[PBEsol+U] ordered SrHf0.25Ti0.25Zr0.5O3 (P4/m) (remark: doubtful: the cell and its end members may not have kept one structure): energy of mixing from Sr2HfZrO6 and Sr2TiZrO6 in the P4/mcc structure = -0.209 meV/atom